First-principles data

GaAl2BSb4 (space group Pmm2, no. 25) was studied in DFT-LDA (remark: doubtful: the gap is so narrow that the bands may be inverted), where its conduction-band effective mass equals 0.14 mₑ. HgIn2Se4 (space group I-4, no. 82) (+1.5% biaxial strain in the (001) plane, other dimensions held) was studied in DFT (PBE), where its conduction-band effective mass equals 0.10 mₑ. S (space group P3121, no. 152) was studied in DFT (PBE) (remark: doubtful: it relaxed to a cell whose proportions differ from the given one's by over 8%), where its conduction-band effective mass equals 1.03 mₑ. In2O3 (space group P3121, no. 152) (+0.5% biaxial strain in the (11-20) plane) was studied in RPBE, where its conduction-band effective mass equals 0.13 mₑ. Experimentally, unstrained In2O3 (Ia-3) has an electron mass of 0.3 m_e (density-of-states). P2S5 (space group Fdd2) was studied in DFT (PBE), where its conduction-band effective mass equals 0.66 mₑ. Within r2SCAN meta-GGA, ScBi2GaO6 (space group R-3, no. 148) (remark: doubtful) is found to have a conduction-band effective mass of 0.54 mₑ. Within DFT (PBEsol), AuSbSSe (space group R3m) (at 3 GPa) is found to have a conduction-band effective mass of 0.24 mₑ. Within DFT (PBE), a sheet of CaH4ZnO4 (-0.5% biaxial strain in its plane) is found to have a conduction-band effective mass of 0.62 mₑ. Within DFT-LDA, LiGaSiO4 (space group I212121, no. 24) (at 3 GPa) is found to have a conduction-band effective mass of 0.44 mₑ. A nanosheet of SnSe (-1% biaxial strain in its plane) was studied in GLLB-SC (remark: doubtful), where its conduction-band effective mass equals 0.12 mₑ. PbCd4S4Se (space group I-4m2) was studied in PBE+D3, where its conduction-band effective mass equals 0.20 mₑ. Within rev-vdW-DF2, rock-salt SrSe (space group Fm-3m) is found to have a conduction-band effective mass of 0.37 mₑ. Within PBE+D3(BJ), ZnSnO2 (space group P4mm, no. 99) (remark: doubtful) is found to have a conduction-band effective mass of 0.32 mₑ. Sr3SiSe (space group P3m1) (at 2 GPa) was studied in GLLB-SC, where its conduction-band effective mass equals 0.45 mₑ. Within PBE+SOC, RbAu (space group Pm-3m) is found to have a conduction-band effective mass of 0.26 mₑ. Within DFT (PBEsol), K5AuO2I2 (space group Pbam, no. 55) is found to have a conduction-band effective mass of 0.78 mₑ.